Boltzmann transport with scattering in proportion to the density of states (r²SCAN's bands fitted to HSE06's, with spin-orbit coupling) gives stannite Cu2HgGeTe4 (I-42m) (temperature: 900, bands: hse06, doping: 19) a Seebeck coefficient with 10¹⁹ electrons per cm³ at 900 K, with scattering in proportion to the density of states of -170 μV/K and a Seebeck coefficient with 10¹⁹ holes per cm³ at 900 K, with scattering in proportion to the density of states of -108 μV/K.

Boltzmann transport with scattering in proportion to the density of states (r²SCAN's bands fitted to HSE06's, with spin-orbit coupling) predicts that Na2ZnSiTe4 (I-42m, No. 121) (temperature: 900, bands: hse06, doping: 19) has a Seebeck coefficient with 10¹⁹ electrons per cm³ at 900 K, with scattering in proportion to the density of states of -228 μV/K and a Seebeck coefficient with 10¹⁹ holes per cm³ at 900 K, with scattering in proportion to the density of states of 422 μV/K.

Boltzmann transport with scattering in proportion to the density of states (r²SCAN's bands fitted to HSE06's, with spin-orbit coupling) predicts that Mg3ZnSe4 (P-43m, No. 215) (temperature: 900, bands: hse06, doping: 19) has a Seebeck coefficient with 10¹⁹ electrons per cm³ at 900 K, with scattering in proportion to the density of states of -182 μV/K and a Seebeck coefficient with 10¹⁹ holes per cm³ at 900 K, with scattering in proportion to the density of states of 465 μV/K.

Boltzmann transport with scattering in proportion to the density of states (r²SCAN's bands fitted to HSE06's, with spin-orbit coupling) predicts that Ga2GeTe (I-42d, No. 122) (temperature: 900, bands: hse06, doping: 19) has a Seebeck coefficient with 10¹⁹ electrons per cm³ at 900 K, with scattering in proportion to the density of states of -116 μV/K and a Seebeck coefficient with 10¹⁹ holes per cm³ at 900 K, with scattering in proportion to the density of states of 284 μV/K.

Boltzmann transport with scattering in proportion to the density of states (r²SCAN's bands fitted to HSE06's, with spin-orbit coupling) predicts that Al2SiTe (I-42d, No. 122) (temperature: 900, bands: hse06, doping: 19) has a Seebeck coefficient with 10¹⁹ electrons per cm³ at 900 K, with scattering in proportion to the density of states of -372 μV/K and a Seebeck coefficient with 10¹⁹ holes per cm³ at 900 K, with scattering in proportion to the density of states of 345 μV/K.

Boltzmann transport with scattering in proportion to the density of states (r²SCAN's bands fitted to HSE06's, with spin-orbit coupling) predicts that ilmenite-type CuVO3 (R-3, No. 148) (temperature: 900, bands: hse06, doping: 19) has a Seebeck coefficient with 10¹⁹ electrons per cm³ at 900 K, with scattering in proportion to the density of states of -628 μV/K and a Seebeck coefficient with 10¹⁹ holes per cm³ at 900 K, with scattering in proportion to the density of states of 683 μV/K.

Boltzmann transport with scattering in proportion to the density of states (r²SCAN's bands fitted to HSE06's, with spin-orbit coupling) gives CdGa4Sb4S (R3m, No. 160) (temperature: 900, bands: hse06, doping: 19) a Seebeck coefficient with 10¹⁹ electrons per cm³ at 900 K, with scattering in proportion to the density of states of -68 μV/K and a Seebeck coefficient with 10¹⁹ holes per cm³ at 900 K, with scattering in proportion to the density of states of 175 μV/K.

Boltzmann transport with scattering in proportion to the density of states (r²SCAN's bands fitted to HSE06's, with spin-orbit coupling) predicts that In3GaN4 (Cm, No. 8) (temperature: 900, bands: hse06, doping: 19) has a Seebeck coefficient with 10¹⁹ electrons per cm³ at 900 K, with scattering in proportion to the density of states of -112 μV/K and a Seebeck coefficient with 10¹⁹ holes per cm³ at 900 K, with scattering in proportion to the density of states of 410 μV/K.